Q: What does r2SCAN on HSE06 geometries give for B on Si's site in HfSiO4 (space group I41/amd) (charge 0, spin 1/2, about Cs symmetry, nucleus: Hf with 8 O at 2.06 to 2.30 Å, 2.3 Å from the atom with the most spin)?
A: The net unpaired spin inside the atomic Voronoi polyhedron is -0.007 electrons.

Q: What does PBEsol on HSE06 geometries give for Sn on Si's site next to a vacancy of Si in diamond cubic Si (space group Fd-3m) (charge -1, spin 1/2, about C2h symmetry, nucleus: Si with 4 Si at 2.35 to 2.36 Å, 3.9 Å from the atom with the most spin, mean of 4 alike) (remark: sensitive to the k-mesh)?
A: The net unpaired spin inside the atomic Voronoi polyhedron is 0.015 electrons.

Q: What does DD-PBE0 on HSE06 geometries give for the Fe_Ga defect in ZnGaInO₄ (space group P2/m) (Ga and Zn ordered in rows, charge 0, spin 5/2, about Cs symmetry, nucleus: Fe with 5 O at 1.89 to 2.17 Å, part of the defect and with the most spin)?
A: The net unpaired spin inside the atomic Voronoi polyhedron is 4.251 electrons.

Task: estimate the r2SCAN on HSE06 geometries result for the Ge_Si–Ge_Si pair in low quartz (SiO₂) (charge -1, spin 1/2, about C1 symmetry, nucleus: Si with 4 O at 1.58 to 1.63 Å, 3.2 Å from the atom with the most spin) (remark: this charge is never the stable one).
Answer: net unpaired spin inside the atomic Voronoi polyhedron 0.004 electrons

Q: What does r2SCAN on HSE06 geometries give for the V_N–P_Si pair in beta-Si₃N₄ (charge -3, spin 1/2, on the N site with 3 Si at a mean 1.74 Å, about Cs symmetry, nucleus: Si with 3 N at 1.75 to 1.77 Å and 1 P at 2.16 Å, 2.16 Å from the atom with the most spin, mean of 2 alike) (remark: its atoms moved far from the named sites)?
A: The net unpaired spin inside the atomic Voronoi polyhedron is 0.044 electrons.

Task: estimate the r2SCAN on HSE06 geometries result for interstitial F next to interstitial H in monoclinic HfO2 (space group P21/c) (charge -1, spin 1/2, about C1 symmetry, nucleus: Hf with 7 O at 2.07 to 2.25 Å, 3.19 Å from the atom with the most spin) (remark: this charge is never the stable one).
Answer: net unpaired spin inside the atomic Voronoi polyhedron 0.152 electrons

Task: estimate the r2SCAN on HSE06 geometries result for a vacancy of C next to a vacancy of C in 4H-SiC (space group P63mc) (4H polytype, charge -1, spin 1/2, on the quasi-cubic site of C and the quasi-cubic site of C, about C1 symmetry, nucleus: C with 4 Si at 1.86 to 1.89 Å, 4.79 Å from the atom with the most spin).
Answer: net unpaired spin inside the atomic Voronoi polyhedron 0.030 electrons

Task: estimate the r2SCAN on HSE06 geometries result for the V_La defect in hexagonal La₂O₃ (space group P3̄m1) (charge 0, spin 1/2, about C1 symmetry, nucleus: La with 8 O at 2.32 to 2.91 Å, 2.84 Å from the atom with the most spin) (remark: a lower, rearranged state exists; the state is in doubt).
Answer: net unpaired spin inside the atomic Voronoi polyhedron -0.001 electrons

Task: estimate the r2SCAN on HSE06 geometries result for the V_Ge defect in zinc-blende SiGe (space group F4̄3m) (an ordered alloy, charge -2, spin 1, about D2d symmetry, nucleus: Ge with 4 Si at 2.41 to 2.51 Å, 2.51 Å from the atom with the most spin, mean of 4 alike) (remark: a lower, rearranged state exists; the state is in doubt).
Answer: net unpaired spin inside the atomic Voronoi polyhedron 0.062 electrons

Q: What does DFT-HSE06 give for the B_Al defect in 2H-AlN (charge +1, spin 1/2, about Cs symmetry, nucleus: Al with 4 N at 1.86 to 1.88 Å, 1.88 Å from the atom with the most spin, mean of 2 alike)?
A: The net unpaired spin inside the atomic Voronoi polyhedron is 0.000 electrons, the atomic s spin population ρ_s (PAW sphere) is -0.003 electrons, the p-orbital spin population in the atom's PAW sphere is -0.005 electrons and the integrated d spin density inside the atomic PAW sphere is 0.004 electrons.

Q: What does DD-PBE0 on HSE06 geometries give for the V_Si–V_N pair in Si₂N₂O (space group Cmc2₁) (charge +1, spin 1, about C1 symmetry, nucleus: Si with 1 O at 1.62 Å and 3 N at 1.72 to 1.74 Å, 1.72 Å from the atom with the most spin, mean of 2 alike)?
A: The net unpaired spin inside the atomic Voronoi polyhedron is 0.006 electrons.